DFT results

orthorhombic Ba₄Fe₃O₇ (Imm2, No. 44) / r²SCAN+U / theoretical electronic band gap 0.82 eV
rhombohedral TaCrFe₄Ge₂ (R3̄m, No. 166) / DFT-PBE / net spin moment 0.38 Bohr magnetons per atom
rhombohedral Gd₄Co₃Al₅ (R3̄m, No. 166) / DFT-r2SCAN / average volume per atom 18.7 Å3/atom
orthorhombic La₂InSe₄Cl (Pbam, No. 55), gap: HSE06, wavelength: 589, thickness: 500 / r²SCAN+rVV10 / theoretical Kane energy at the minimum direct band gap 0.59 eV
tetragonal CuBe₂AlSe₄ (I4̄, No. 82) / r²SCANh / formation energy from the elements -0.88 eV atom⁻¹
tetragonal SrFe₄B₄ (P4₂/n, No. 86) / DFT-r2SCAN / net spin moment 0.00 Bohr magnetons per atom
trigonal VO (P3̄m1, No. 164) / r²SCAN+U / largest atomic magnetic moment 2.18 μ_B / saturation magnetic polarisation J_s 0.00 T / energy of the lowest non-ferromagnetic order relative to the ferromagnetic state -377.3 meV per magnetic atom
cubic BaSeS (P2₁3, No. 198) / DFT-r2SCAN / net spin moment 0.00 Bohr magnetons per atom
monoclinic KSbO₂ (C2/c, No. 15) / DD-r²SCANH with spin-orbit coupling / theoretical electronic band gap 4.04 eV
cubic PmBi (F4̄3m, No. 216), non-spin-polarized / DFT-r2SCAN (remark: 4f levels left out) / theoretical direct gap E_g^dir 1.52 eV
Cs2Ba3GeCl4 (Immm) / DD-r²SCANH with spin-orbit coupling / theoretical electronic band gap 0.68 eV
tetragonal CsAgBr₂ (I4̄m2, No. 119) / DFT-HSE06 / theoretical direct gap E_g^dir 3.71 eV
WMoC2 (P63/mmc) / DFT-PBE / average volume per atom 10.5 Å3/atom
orthorhombic LaZn₃ (Cmcm, No. 63) / DFT-PBE / shear modulus μ 21 GPa / modulus of elasticity 56 GPa
tetragonal LiB₃ (P4/mbm, No. 127) / derived from the RPA on formation and cohesion (on PBEsol's orbitals) / RPA formation energy per Li atom -0.99 eV
tetragonal CrNbF₆ (I4/mmm, No. 139) / DFT-r2SCAN / net spin moment 0.00 Bohr magnetons per atom
monoclinic AgCd₂F₆ (C2/m, No. 12) / DFT-r2SCAN / largest atomic magnetic moment 0.58 μ_B / saturation magnetic polarisation J_s 0.00 T / energy of the lowest non-ferromagnetic order relative to the ferromagnetic state -3 meV per magnetic atom
monoclinic Li₂CaBeN₂ (P2₁/c, No. 14) / r²SCANh / net spin moment 0.00 Bohr magnetons per atom
tetragonal YbCrTeO₆ (P4̄2₁m, No. 113) / r²SCAN+U / largest atomic magnetic moment 2.43 μ_B / saturation magnetic polarisation J_s 0.00 T
Rh3Te4 (Fd-3m) / DFT-PBE / formation energy from the elements -0.35 eV atom⁻¹
cubic Rb₂GaAlF₆ (Fm3̄m, No. 225) / DFT-r2SCAN / average volume per atom 16.1 Å3/atom
orthorhombic Li₄CuAlSe₄ (I222, No. 23) / r²SCANh / formation energy from the elements -1.14 eV atom⁻¹
hexagonal In₂Nb₃Tc₃Te₆ (P6̄, No. 174) / r²SCAN+rVV10 / theoretical density 7.32 g/cc / E_hull (compound itself excluded from the hull) 47 meV per atom / E_coh per atom 4.71 eV atom⁻¹
trigonal La₂RhI₂ (P3̄m1, No. 164) / vdW-DF-cx / formation energy from the elements -1.12 eV atom⁻¹
RbTaSe3 (Cmc21) / HSEsol / formation energy from the elements -1.09 eV atom⁻¹
orthorhombic Ag₂AuCl₄ (Cmmm, No. 65) / DFT-HSE06 / theoretical electronic band gap 0.54 eV
rhombohedral CsPrTe₂ (R3̄m, No. 166) / DFT-PBE (remark: 4f moments left out) / net spin moment 0.00 Bohr magnetons per atom
V₄AlC₃ MAX phase / DFT-r2SCAN / average volume per atom 10.4 Å3/atom
orthorhombic Mn₂VO₄ (Imma, No. 74) / r²SCAN+U / average volume per atom 11.4 Å3/atom
YTi3N5 (Cm) / DFT-HSE06 / theoretical electronic band gap 2.33 eV
BeAl2Se4 (R3m) / HSEsol / average volume per atom 20.8 Å3/atom
hexagonal Cs₂Se (P6₃/mmc, No. 194) / DFT-HSE06 / theoretical direct gap E_g^dir 2.96 eV